Zn_Ti at the (113) twin boundary in C54 TiSi2 (in place of one titanium atom 0.5 Å off the boundary plane, one impurity atom per 0.72 nm², indexed with a < b < c) was studied in r2SCAN (remark: not checked against measurements), where its bulk-to-segregation-site energy difference for the solute, substitutional in bulk TiSi2 as reference (negative = exothermic segregation) equals -0.71 eV.